Simulation summary

Task: estimate the PBEsol on HSE06 geometries result for an aluminum–nitrogen defect pair (Al_Si–N_O) in alpha-quartz SiO2 (charge +1, spin 1/2, about C1 symmetry, nucleus: Si with 4 O at 1.58 to 1.73 Å, 2.84 Å from the atom with the most spin).
Answer: net spin on the atom (in its Voronoi cell) 0.006 electrons

Q: What does r2SCAN with HSE06 band edges give for a ruthenium-for-gallium substitution (Ru_Ga) in GaAl7N8 in Cm, #8 (chemically ordered alloy) (remark: a charge may not be stable)?
A: The highest stable charge is 3 e.

Task: estimate the transition-state theory on CCSD(T)//PBE0-D3(BJ) with Lindemann falloff result for the gas-phase reaction cyclo[C(CH3)(SiI3)CHCHCHCH] → cyclo[C(CH2)CHCHCHCH] + SiHI3 (remark: the same calculation in ωB97M-V missed its lab check on main-group rates).
Answer: log10 of the rate constant in s⁻¹ (300 °C, in 100 Pa of N2) -16.5

Task: estimate the optB88-vdW//rev-vdW-DF2 result for the decomposition CH3CCH* → CH2CCH* + H* over Si-terminated PtSi(011), indexed with b < a < c (remark: the same calculation in rev-vdW-DF2 missed its lab check; no saddle, as the path falls straight to the products).
Answer: energy of the proposed path's top above the adsorbed reactant 1.49 eV and energy of the proposed path's top relative to the gas-phase reactant -0.73 eV

Q: What does RPBE ΔSCF on r2SCAN+rVV10 geometries give for an N atom (in C2H7N, which has no bond to the surface; bonded to H and 2 C) of reacted Sn(NMe2)4 (split into C6H20N3Sn (with H2 from the slab, with no bond to the surface) and C2H7N (with H from the slab, with no bond to the surface)) on TiN(111) slab capped by a complete O plane in place of the next N plane, with one O–H bond per three capping O atoms (coverage = 1.08/nm2) (remark: not checked against measurements; an idealized termination; other products may be lower; the hole is probably overscreened in this small cell)?
A: The core-level N 1s binding-energy shift (relative to N bonded to 2 C and Sn in gaseous Sn(NMe2)4, after adding the adsorbate-free surface's work function) is -0.23 eV.

Task: estimate the rev-vdW-DF2 result for an adlayer of CH on Mo/Si-terminated tetragonal MoSi2(110) (1.25 nm² cell) (remark: the surface itself rearranges).
Answer: work function (8.8 per nm²) 3.92 eV and mean Bader charge per adsorbate (8.8 per nm²) -1.48 e

Task: estimate the ωB97M-V//ωB97X-D3(BJ) result for the gas-phase ion-pair formation e⁻ + Nb(O)Me2 → Nb(O)Me⁺ + CH3⁻ + e⁻ (remark: not checked against measurements).
Answer: thermochemical threshold energy at 0 K 10.18 eV

Task: estimate the PBEsol (partly with r2SCAN force constants) + T-matrix and Boltzmann transport result for a lead-for-indium substitution (Pb_In) in zinc-blende InP in F-43m, #216 (N_defect = 1e20 cm^-3, charge state +1, free-carrier scattering omitted) (remark: the same calculation in r2SCAN missed its lab check on dopants that give free carriers; the defect's scattering is probably a little low).
Answer: lattice thermal conductivity at 200 K 35.5 W/(m K), lattice thermal conductivity at 400 K 19.0 W/(m K) and lattice thermal conductivity at 600 K 12.5 W/(m K)

Task: estimate the rev-vdW-DF2 result for the reaction Me-amd* + CH3OH* → HMe-amd* + CH3O* on Ir(111) (HMe-amd: N,N'-dimethylacetamidine, Me-amd: N,N'-dimethylacetamidinate) (remark: not checked against measurements).
Answer: reaction energy (each species adsorbed separately) 0.30 eV

Task: estimate the harmonic transition-state theory on RPBE//rev-vdW-DF2 result for decomposition of adsorbed CH3CH(CH3)NC(CH3)NC(CH3)2O to adsorbed CH3CH(CH3)NC(CH3)N and adsorbed CH3C(CH3)O on the Cu(111) surface.
Answer: log10 of the forward rate constant in s⁻¹ (200 °C) 5.1, log10 of the forward rate constant in s⁻¹ (300 °C) 6.6, log10 of the forward rate constant in s⁻¹ (400 °C) 7.6 and log10 of the backward rate constant in s⁻¹ (300 °C, per site at unit coverages) -0.2

Q: What does HSE06 ΔSCF on r2SCAN+rVV10 geometries give for a C atom (in CH3AlCl; bonded to 3 H and Al) of reacted AlMe2Cl (split into CH3AlCl2 (with Cl from the slab, with no bond to the surface) and CH3 (on Si)) on Si(100)-(2×1), with one Cl on each dimer atom (coverage 0.85 per nm²) (remark: its lab check passed, but had no case like this; other products may be lower)?
A: The core-level C 1s binding energy (from the vacuum level of the adsorbate-free surface, calibrated to one measured line) is 289.11 eV.

Q: What does ωB97M-V/SMD//B3LYP-D4 give for the combined attack of H3PO4(aq) and H3O⁺(aq) that cleaves the Si–N bond in silicon nitride modeled as the cluster Si(NH2)3-N(SiH3)2 (3 additional explicit water molecules, 1 M preassociated etchant, associative pathway) (remark: this method missed its lab check; the change with temperature is unreliable; probably overstates the barrier, as another protonated group would leave first; ωB97M-V's Si-N barriers are far below those from measured etch rates)?
A: The Gibbs energy barrier at 80 °C (largest rise from the reactants or any minimum reached first) is 59.9 kJ/mol, the log10 of the Eyring rate per bond in s⁻¹ (80 °C, 1 mol/L of preassociated etchant) is 4.0, the Gibbs energy barrier at 160 °C (largest rise from the reactants or any minimum reached first) is 62.4 kJ/mol and the log10 of the Eyring rate per bond in s⁻¹ (160 °C, 1 mol/L of preassociated etchant) is 5.4.

Q: What does scalar-relativistic r2SCAN give for an isolated neutral Li–Si atom pair (lowest electronic state found, head-on collision, vs. center-of-mass energy) (remark: not checked against measurements)?
A: The distance of closest approach (at 1 eV) is 1.614 Å, the distance of closest approach (at 3 eV) is 1.471 Å, the distance of closest approach (at 10 eV) is 1.145 Å, the distance of closest approach (at 30 eV) is 0.836 Å, the distance of closest approach (at 100 eV) is 0.581 Å and the distance of closest approach (at 300 eV) is 0.3859 Å.

Q: What does r2SCAN ΔSCF give for a Zn atom (neighbours O at 1.90, 1.94, 1.97 and 1.98 Å; nearest metal Zn at 2.81 Å) in amorphous Ga-Zn oxide (Ga:Zn = 5:1) (defect-free, quenched sample 1) (remark: not checked against measurements; a learned potential made the glass)?
A: The core-level Zn 2p binding-energy shift (relative to its element's mean in the defect-free film) is -0.54 eV.

Task: estimate the rev-vdW-DF2 result for the Si-terminated CoSi2(111) slab with Sb substituted at one Si site 6.1 Å below the surface (remark: this method missed its lab check on pure metals; the thin clean slab is slightly more stable with its upper planes slid).
Answer: substitution energy (Sb taken from gaseous SbH3 minus 3/2 H2, Si returned to solid Si) 0.24 eV

Q: What does ωB97X-D3(BJ) give for gaseous WH2Cl⁺ (triplet, cation of: chlorodihydridotungsten)?
A: The zero-point energy is 0.376 eV.

Task: estimate the r2SCAN + transition-state theory with a kT/h prefactor result for an O vacancy near the interface of amorphous Al2O3 on amorphous In3GaZn2O8 (2.6 Å into the amorphous In3GaZn2O8 from interface 1, total charge 0, reaction: the O vacancy + H2 → 2 H on its cations) (remark: one path at one site in one model; not checked against measurements).
Answer: log10 of the zero-point-corrected reverse rate per second (at 125 °C) 1.9 and log10 of the zero-point-corrected reverse rate per second (at 400 °C) 6.7

Task: estimate the RPBE result for a single Cu adatom on Mo(110) with Al in a quarter of its top layer (remark: the same calculation in r2SCAN+rVV10 missed its lab check on metal adatoms; the added element's arrangement is assumed).
Answer: adsorption energy from the free atom (negative if bound) -2.870 eV

Task: estimate the rev-vdW-DF2 result for hydrogen abstraction from HCOOH* by acac*, yielding HCOO* and Hacac*, on Ru(10-15) (Hacac: acetylacetone (enol), acac: acetylacetonate) (remark: not checked against measurements).
Answer: reaction energy (each species adsorbed separately) -0.64 eV

Task: estimate the DFT (r2SCAN) result for a cobalt-for-hafnium substitution (Co_Hf) in baddeleyite-type HfO2 (total spin moment of 5 μB in the 0 charge state and 4 μB in the -1 charge state) (remark: the same atoms are lower as another defect; the spin is unsure; this method missed its lab check).
Answer: transition level above valence band (0/-1) 0.57 eV and transition level below conduction band (0/-1) 4.02 eV

Q: What does DLPNO-CCSD(T)/CBS//B3LYP-D4 plus ωB97M-V/SMD solvation give for Si(OH)F2-H oxidation at the Si-H bond (oxidant: AcOOH, solvent: water) (stepwise oxidation mechanism, 3 additional explicit waters, etchant concentration 1 mol/L) (remark: this method missed its lab check; the change with temperature is unreliable)?
A: The log10 of the Eyring rate per bond in s⁻¹ (80 °C, 1 mol/L of etchant) is -1.0.

Q: What does ωB97M-V without VV10//ωB97X-D3(BJ) give for gaseous Te(vinyl)2 (name: divinyltellurium) (remark: not checked against measurements)?
A: The mean static electronic polarizability is 13.9 Å³.

Q: What does B2GP-PLYP-D3(BJ)//ωB97X-D3(BJ) give for the gas-phase dissociative ionization e⁻ + BMe2(NMe2) → BMe2⁺ + NMe2 + 2 e⁻ (remark: not checked against measurements)?
A: The thermochemical threshold energy at 0 K is 11.22 eV.

Task: estimate the rev-vdW-DF2 result for NO-covered Al/Ni-terminated NiAl(110) (surface cell area 0.94 nm²) (remark: not checked against measurements; the surface itself rearranges; lies above a mixture of thinner and denser layers in rev-vdW-DF2).
Answer: mean adsorption energy per adsorbate (negative if bound) (10.7 per nm²) -1.53 eV